We ran r²SCAN on an O atom (neighbours Ga at 1.82 Å (which has 4 O), Zn at 1.98 Å (4 O), Zn at 1.99 Å (4 O); 2.93 Å from the defect) at an O vacancy with one H 3.8 Å away (charge -1; as H on metal; the missing O was bonded to 1 In, 1 Ga and 2 Zn; the metals nearest to the vacant site are Zn at 1.6 Å, In at 1.6 Å, Zn at 2.1 Å, Zn at 2.4 Å and Ga at 2.9 Å) in amorphous 1:1:4 indium-gallium-zinc oxide (remark: not checked against measurements; a learned potential made the glass; it may ionize in a larger cell; metals trap two of the electrons, and in HSE06 such forms are almost never as stable as charge +1; without the cell's charged background, about 0.2 eV higher per unit of positive charge; with the core hole its sign may differ) and found that its initial-state chemical shift of the O 1s binding energy from its mean in the defect-free film is 0.07 eV and its initial-state O 1s core-level binding energy shift relative to the same atom in the defect-free structure is -0.69 eV.
When an O atom (neighbours In at 2.06 Å (which has 5 O), In at 2.09 Å (4 O), In at 2.14 Å (6 O); 3.53 Å from the defect) at an O vacancy (charge +2; the missing O was bonded to 3 In; nearest metals In at 2.5 Å, In at 2.6 Å, In at 2.9 Å, Ga at 3.1 Å and In at 3.2 Å) in amorphous oxide of In and Ga in the atomic ratio 3:1 is calculated with r²SCAN (remark: not checked against measurements; a learned potential made the glass; includes a lasting rearrangement of the glass; without the cell's charged background, about 0.2 eV higher per unit of positive charge; with the core hole its sign may differ), the initial-state chemical shift of the O 1s binding energy from its mean in the defect-free film is 0.43 eV and the initial-state O 1s core-level binding energy shift relative to the same atom in the defect-free structure is 0.33 eV.
We ran r²SCAN on an O atom (neighbours Ga at 1.82 Å (which has 5 O), Ga at 1.89 Å (5 O), Ga at 1.92 Å (5 O)) in amorphous oxide of In and Ga in the atomic ratio 1:5 (quenched sample no. 7, free of defects) (remark: not checked against measurements; a learned potential made the glass) and found that its initial-state chemical shift of the O 1s binding energy from its mean in the defect-free film is -0.55 eV.
When an O atom (neighbours Zn at 1.89 Å (which has 4 O), Zn at 1.92 Å (4 O), In at 2.15 Å (5 O); 3.09 Å from the defect) at an O vacancy holding one H (charge -1; as H on metal; the missing O was bonded to 2 In and 2 Zn; nearest metals In at 2.2 Å, In at 2.3 Å, Zn at 2.4 Å, Ga at 2.9 Å and Zn at 3.0 Å) in amorphous In-Ga-Zn oxide (In:Ga:Zn = 2:1:3) is calculated with r²SCAN (remark: not checked against measurements; a learned potential made the glass; it may ionize in a larger cell; metals trap two of the electrons, and in HSE06 such forms are almost never as stable as charge +1; without the cell's charged background, about 0.2 eV higher per unit of positive charge; with the core hole its sign may differ), the initial-state chemical shift of the O 1s binding energy from its mean in the defect-free film is -0.41 eV and the initial-state O 1s core-level binding energy shift relative to the same atom in the defect-free structure is -0.27 eV.
When an O atom (bonded to 4 In; 3.13 Å from the defect) at interstitial H (charge -1; as H on metal; nearest metals In at 1.8 Å, In at 1.9 Å, In at 2.1 Å, Zn at 3.1 Å and In at 3.4 Å) in amorphous In-Zn oxide (In:Zn = 5:1) is calculated with r²SCAN (remark: not checked against measurements; a learned potential made the glass; the structure isn't a minimum in HSE06; usually not the lowest form at this charge; without the cell's charged background, about 0.2 eV higher per unit of positive charge; with the core hole its sign may differ), the initial-state chemical shift of the O 1s binding energy from its mean in the defect-free film is 0.16 eV and the initial-state O 1s core-level binding energy shift relative to the same atom in the defect-free structure is 0.05 eV.
When an O atom (neighbours Ga at 1.86 Å (which has 4 O), Ga at 1.89 Å (3 O), Zn at 1.91 Å (3 O); 2.85 Å from the defect) at an O vacancy with one H 3.8 Å away (charge -1; as H on metal; the missing O was bonded to 2 Ga and 1 Zn; the metals nearest to the vacant site are Zn at 1.7 Å, Ga at 1.8 Å, Zn at 2.1 Å, Zn at 2.4 Å and Zn at 2.8 Å) in amorphous oxide of Ga and Zn in the atomic ratio 1:2 is calculated with r²SCAN (remark: not checked against measurements; a learned potential made the glass; metals trap two of the electrons, and in HSE06 such forms are almost never as stable as charge +1; without the cell's charged background, about 0.2 eV higher per unit of positive charge; with the core hole its sign may differ), the initial-state chemical shift of the O 1s binding energy from its mean in the defect-free film is 0.12 eV and the initial-state O 1s core-level binding energy shift relative to the same atom in the defect-free structure is -0.41 eV.
We ran r²SCAN on an O atom (bonded to 2 In and 2 Ga; 2.44 Å from the defect) at an O vacancy with one H 2.8 Å away (charge -1; as H on metal; the missing O was bonded to 2 In and 2 Ga; the metals nearest to the vacant site are In at 1.8 Å, Ga at 1.9 Å, In at 2.2 Å, Ga at 2.5 Å and Ga at 3.6 Å) in amorphous oxide of In and Ga in the atomic ratio 2:1 (remark: not checked against measurements; a learned potential made the glass; metals trap two of the electrons, and in HSE06 such forms are almost never as stable as charge +1; includes a lasting rearrangement of the glass; without the cell's charged background, about 0.2 eV higher per unit of positive charge; with the core hole its sign may differ) and found that its initial-state chemical shift of the O 1s binding energy from its mean in the defect-free film is 0.00 eV and its initial-state O 1s core-level binding energy shift relative to the same atom in the defect-free structure is 0.07 eV.
We ran r²SCAN on an O atom (bonded to 3 Ga; 2.77 Å from the defect) at an O vacancy with one H 2.1 Å away (charge -1; as H on metal; the missing O was bonded to 3 Ga; the metals nearest to the vacant site are Ga at 1.4 Å, Ga at 1.6 Å, Ga at 2.2 Å, Ga at 3.2 Å and Ga at 3.6 Å) in amorphous Ga2O3 (remark: not checked against measurements; a learned potential made the glass; metals trap two of the electrons; without the cell's charged background, about 0.2 eV higher per unit of positive charge; with the core hole its sign may differ) and found that its initial-state chemical shift of the O 1s binding energy from its mean in the defect-free film is -0.40 eV and its initial-state O 1s core-level binding energy shift relative to the same atom in the defect-free structure is -0.02 eV.
When an O atom (bonded to 1 In, 1 Ga and 1 Zn; 3.16 Å from the defect) at interstitial H (charge +1; as a hydroxyl; nearest metals Zn at 2.2 Å, Zn at 2.6 Å, Ga at 2.7 Å, Ga at 2.8 Å and In at 2.9 Å) in amorphous In-Ga-Zn oxide (In:Ga:Zn = 1:2:1) is calculated with r²SCAN (remark: not checked against measurements; a learned potential made the glass; without the cell's charged background, about 0.2 eV higher per unit of positive charge; with the core hole its sign may differ), the initial-state chemical shift of the O 1s binding energy from its mean in the defect-free film is -0.07 eV and the initial-state O 1s core-level binding energy shift relative to the same atom in the defect-free structure is 0.04 eV.
We ran r²SCAN on an O atom (bonded to 2 Ga and 1 Zn; to 1 Ga and 3 Zn without the defect; 1.56 Å from the defect) at an O vacancy (charge +2; the missing O was bonded to 2 Ga and 1 Zn; nearest metals Ga at 1.6 Å, Ga at 2.0 Å, Zn at 2.0 Å, Zn at 3.0 Å and Zn at 3.4 Å) in amorphous oxide of Ga and Zn in the atomic ratio 1:1 (remark: not checked against measurements; a learned potential made the glass; includes a lasting rearrangement of the glass; without the cell's charged background, about 0.2 eV higher per unit of positive charge; with the core hole its sign may differ) and found that its initial-state chemical shift of the O 1s binding energy from its mean in the defect-free film is -0.10 eV and its initial-state O 1s core-level binding energy shift relative to the same atom in the defect-free structure is 0.27 eV.
We ran r²SCAN on an O atom (bonded to 1 In and 3 Zn; 2.56 Å from the defect) at an O vacancy holding two H (charge 0; as two H on metals; the missing O was bonded to 2 In and 1 Zn; nearest metals Zn at 1.8 Å, In at 1.9 Å, In at 2.4 Å, In at 3.1 Å and Zn at 3.6 Å) in amorphous In-Zn oxide (In:Zn = 1:2) (remark: not checked against measurements; a learned potential made the glass; with the core hole its sign may differ) and found that its initial-state chemical shift of the O 1s binding energy from its mean in the defect-free film is 0.21 eV and its initial-state O 1s core-level binding energy shift relative to the same atom in the defect-free structure is 0.28 eV.
We ran r²SCAN on an O atom (bonded to 4 In; 3.61 Å from the defect) at an O vacancy (charge 0; the missing O was bonded to 3 In; nearest metals In at 1.7 Å, In at 1.9 Å, In at 2.0 Å, In at 3.6 Å and Zn at 3.7 Å) in amorphous 3:1:1 indium-gallium-zinc oxide (remark: not checked against measurements; a learned potential made the glass; with the core hole its sign may differ) and found that its initial-state chemical shift of the O 1s binding energy from its mean in the defect-free film is 0.18 eV and its initial-state O 1s core-level binding energy shift relative to the same atom in the defect-free structure is -0.11 eV.
When an O atom (bonded to 3 In and 1 Zn; 3.54 Å from the defect) at interstitial H (charge -1; as a hydroxyl; nearest metals Zn at 2.4 Å, Zn at 2.5 Å, In at 2.7 Å, In at 2.8 Å and In at 3.0 Å) in amorphous oxide of In and Zn in the atomic ratio 2:1 is calculated with r²SCAN (remark: not checked against measurements; a learned potential made the glass; metals trap two of the electrons, and in HSE06 such forms are almost never as stable as charge +1; includes a lasting rearrangement of the glass; without the cell's charged background, about 0.2 eV higher per unit of positive charge; with the core hole its sign may differ), the initial-state chemical shift of the O 1s binding energy from its mean in the defect-free film is 0.41 eV and the initial-state O 1s core-level binding energy shift relative to the same atom in the defect-free structure is -0.06 eV.
We ran r²SCAN on an O atom (bonded to 1 Ga and 3 Zn; 3.43 Å from the defect) at an O vacancy with one H 3.4 Å away (charge -1; as H on metal; the missing O was bonded to 3 In and 1 Ga; the metals nearest to the vacant site are Ga at 1.5 Å, Zn at 1.9 Å, Ga at 2.2 Å, Zn at 3.2 Å and Ga at 3.3 Å) in InGaZnO4 in the amorphous state (remark: not checked against measurements; a learned potential made the glass; metals trap two of the electrons, and in HSE06 such forms are almost never as stable as charge +1; without the cell's charged background, about 0.2 eV higher per unit of positive charge; with the core hole its sign may differ) and found that its initial-state chemical shift of the O 1s binding energy from its mean in the defect-free film is -0.30 eV and its initial-state O 1s core-level binding energy shift relative to the same atom in the defect-free structure is -0.26 eV.
We ran r²SCAN on an O atom (bonded to 3 Ga; to 3 Ga and 1 Zn without the defect; 2.78 Å from the defect) at an O vacancy (charge +2; the missing O was bonded to 3 Ga; nearest metals Ga at 2.0 Å, Ga at 2.1 Å, Ga at 2.7 Å, Ga at 2.7 Å and Zn at 3.2 Å) in amorphous oxide of Ga and Zn in the atomic ratio 5:1 (remark: not checked against measurements; a learned potential made the glass; without the cell's charged background, about 0.2 eV higher per unit of positive charge; with the core hole its sign may differ) and found that its initial-state chemical shift of the O 1s binding energy from its mean in the defect-free film is 0.65 eV and its initial-state O 1s core-level binding energy shift relative to the same atom in the defect-free structure is 0.12 eV.
When an O atom (bonded to 1 In, 1 Ga and 2 Zn; 3.81 Å from the defect) at an O vacancy holding two H (charge +2; as one H on metal and a hydroxyl; the missing O was bonded to 2 Ga and 2 Zn; nearest metals Zn at 1.5 Å, Ga at 1.9 Å, Zn at 2.2 Å, Ga at 2.3 Å and Ga at 3.3 Å) in amorphous 1:3:2 indium-gallium-zinc oxide is calculated with r²SCAN (remark: not checked against measurements; a learned potential made the glass; without the cell's charged background, about 0.2 eV higher per unit of positive charge; with the core hole its sign may differ), the initial-state chemical shift of the O 1s binding energy from its mean in the defect-free film is 0.15 eV and the initial-state O 1s core-level binding energy shift relative to the same atom in the defect-free structure is 0.14 eV.